DFT results

r2SCAN+rVV10 predicts that the reaction SnCl2(g) + H* → SnHCl2* (insertion in a surface bond) at a surface Ge atom on Ge(111):H (periodic surface cell, 1.25 nm²) has a length of the newly formed Sn-Ge bond in the product of 2.62 Å and a length of the newly formed Sn-H bond in the product of 1.71 Å.